DFT results

When ZnO (P63mc) with Zr on 2.78% of the Zn sites (1.2×10²¹ cm⁻³) (periodic array of neutral dopants, at the undoped r2SCAN lattice, no spin-orbit coupling) is calculated with TASK on r²SCAN geometries (remark: the same calculation in HSE06 missed its lab check), the Fermi level above the valence band edge is 3.537 eV, the rise of the absorption edge is 1.689 eV, the optical effective mass of the electrons is 0.551 m_e and the unscreened plasma energy is 2.42 eV.